[DFT (PBE)] Hf6 Mo1 N4 Zr1 (#44): mean separation ⟨d⟩ between molybdenum and its 3 closest neighbors = 2.180 Å